2L-ZrSe₂ (antiparallel, AbC AcB → AbC BaC sliding), P = 8 GPa along the layer normal, ABC notation starting at the bottom, uppercase for anion sites; r²SCAN+rVV10 (remark: this method missed its lab check); width of a shear domain wall (Frenkel-Kontorova model): 2.13 nm
parallel InSe homobilayer undergoing a sliding-induced stacking transition from AbbA BccB to AbbA CaaC, biaxial strain ε = +1%, site order: bottom to top, uppercase = anion; DFT (LDA) (remark: the same calculation in r2SCAN+rVV10 missed its lab check); width of a shear domain wall (Frenkel-Kontorova model): 3.14 nm
2L-HfSe₂ (antiparallel, AbC AcB → AbC BaC sliding), P = 1 GPa along the layer normal, ABC notation starting at the bottom, uppercase for anion sites; optB86b-vdW (remark: the same calculation in r2SCAN+rVV10 missed its lab check; sensitive to the choice of valence shells); width of a shear domain wall (Frenkel-Kontorova model): 3.68 nm
2L α-In₂Se₃ (tetrahedral sides inward, AcBbA/BcCaB → AcBbA/CaAbC sliding), biaxial strain ε = -4%, site order: bottom to top, uppercase = anion; optB86b-vdW (remark: the same calculation in r2SCAN+rVV10 missed its lab check; a layer's own planes slip at some shifts, so it may keep its form only by symmetry; sensitive to the choice of valence shells); width of a shear domain wall (Frenkel-Kontorova model): 3.86 nm
a parallel bilayer of WS2 sliding from AbA BcB to AbA CaC stacking, under a vertical pressure of 0.5 GPa, sites lettered from the bottom, anions in capitals; optB86b-vdW (remark: the same calculation in r2SCAN+rVV10 missed its lab check; sensitive to the choice of valence shells); width of a shear domain wall (Frenkel-Kontorova model): 3.94 nm
parallel bilayer MoS₂ on the sliding pathway with initial state AbA BcB and final state AbA CaC, biaxial strain ε = +2%, site order: bottom to top, uppercase = anion; DFT (LDA) (remark: the same calculation in r2SCAN+rVV10 missed its lab check); width of a shear domain wall (Frenkel-Kontorova model): 3.24 nm
parallel bilayer MoSe₂ on the sliding pathway with initial state AbA BcB and final state AbA CaC, biaxial strain ε = +2%, site order: bottom to top, uppercase = anion; optB86b-vdW (remark: the same calculation in r2SCAN+rVV10 missed its lab check; sensitive to the choice of valence shells); width of a shear domain wall (Frenkel-Kontorova model): 3.46 nm
2L-SnS₂ (antiparallel, AbC AcB → AbC BaC sliding), stacking notation starts at the bottom, capitals mark anions; r²SCAN+rVV10 (remark: this method missed its lab check); width of a shear domain wall (Frenkel-Kontorova model): 3.88 nm
2L-PtSe₂ (antiparallel, AbC AcB → AbC BaC sliding), P = 2 GPa along the layer normal, ABC notation starting at the bottom, uppercase for anion sites; optB86b-vdW (remark: the same calculation in r2SCAN+rVV10 missed its lab check; sensitive to the choice of valence shells); width of a shear domain wall (Frenkel-Kontorova model): 2.10 nm
parallel-stacked bilayer H-MoTe₂ sliding from AbA BcB to AbA CaC, biaxial strain ε = +1%, site order: bottom to top, uppercase = anion; rev-vdW-DF2 (remark: the same calculation in r2SCAN+rVV10 missed its lab check; sensitive to the choice of valence shells); width of a shear domain wall (Frenkel-Kontorova model): 3.10 nm
parallel bilayer WSe₂ on the sliding pathway with initial state AbA BcB and final state AbA CaC, biaxial strain ε = +2%, site order: bottom to top, uppercase = anion; rev-vdW-DF2 (remark: the same calculation in r2SCAN+rVV10 missed its lab check; sensitive to the choice of valence shells); width of a shear domain wall (Frenkel-Kontorova model): 3.75 nm
parallel GaS homobilayer undergoing a sliding-induced stacking transition from AbbA BccB to AbbA CaaC, stacking notation starts at the bottom, capitals mark anions; r²SCAN+rVV10 (remark: this method missed its lab check); width of a shear domain wall (Frenkel-Kontorova model): 4.55 nm
a parallel bilayer of BN sliding from Ab Bc to Ab Ca stacking, sites lettered from the bottom, anions in capitals; optB86b-vdW (remark: the same calculation in r2SCAN+rVV10 missed its lab check; sensitive to the choice of valence shells); width of a shear domain wall (Frenkel-Kontorova model): 6.76 nm
2L-SnSe₂ (antiparallel, AbC AcB → AbC BaC sliding), P = 1 GPa along the layer normal, ABC notation starting at the bottom, uppercase for anion sites; optB86b-vdW (remark: the same calculation in r2SCAN+rVV10 missed its lab check; sensitive to the choice of valence shells); width of a shear domain wall (Frenkel-Kontorova model): 2.48 nm
2L-PtS₂ (antiparallel, AbC AcB → AbC BaC sliding), stacking notation starts at the bottom, capitals mark anions; DFT (LDA) (remark: the same calculation in r2SCAN+rVV10 missed its lab check); width of a shear domain wall (Frenkel-Kontorova model): 2.73 nm
bilayer of WSSe (S-W-Se from the bottom) on WSSe (Se-W-S from the bottom) sliding from AbA BcB to AbA CaC stacking, stacking notation starts at the bottom, capitals mark anions; DFT (LDA) (remark: the same calculation in r2SCAN+rVV10 missed its lab check); width of a shear domain wall (Frenkel-Kontorova model): 3.79 nm
bilayer of α-In2Se3-type Ga2S3 (fourfold side up) on α-In2Se3-type Ga2S3 (fourfold side down) sliding from AbBcA BaCcB to AbBcA CbAaC stacking, stacking notation starts at the bottom, capitals mark anions; optB86b-vdW (remark: the same calculation in r2SCAN+rVV10 missed its lab check; sensitive to the choice of valence shells); width of a shear domain wall (Frenkel-Kontorova model): 3.89 nm
2L-HfS₂ (antiparallel, AbC AcB → AbC BaC sliding), biaxial strain ε = -4%, site order: bottom to top, uppercase = anion; optB86b-vdW (remark: the same calculation in r2SCAN+rVV10 missed its lab check; sensitive to the choice of valence shells); width of a shear domain wall (Frenkel-Kontorova model): 4.94 nm
a bilayer of α-In2Se3-type In2S3 (fourfold side up) on α-In2Se3-type In2S3 (fourfold side down) sliding from AbBcA BaCcB to AbBcA CbAaC stacking, sites lettered from the bottom, anions in capitals; optB86b-vdW (remark: the same calculation in r2SCAN+rVV10 missed its lab check; a layer's own planes slip at some shifts, so it may keep its form only by symmetry; sensitive to the choice of valence shells); width of a shear domain wall (Frenkel-Kontorova model): 3.39 nm
parallel bilayer of MoSi2N4 sliding from AbBcBbA BcCaCcB to AbBcBbA CaAbAaC stacking, stacking notation starts at the bottom, capitals mark anions; optB86b-vdW (remark: the same calculation in r2SCAN+rVV10 missed its lab check; sensitive to the choice of valence shells); width of a shear domain wall (Frenkel-Kontorova model): 7.28 nm